Calculated properties

Q: What does r2SCAN give for Cu₁₈Ga [R3̄, rhombohedral]?
A: The reflectance at a wavelength of 450 nm is 57 %, the reflectance at a wavelength of 550 nm is 67 %, the reflectance at a wavelength of 633 nm is 74 % and the reflectance at a wavelength of 650 nm is 77 %.

When UB4 (P4/mbm) is measured, the formation enthalpy is -245.6 kJ/mol (298 K).
Task: estimate the r2SCAN result for uranium tetraboride [P4/mbm, tetragonal].
Answer: E_form -0.56 eV per atom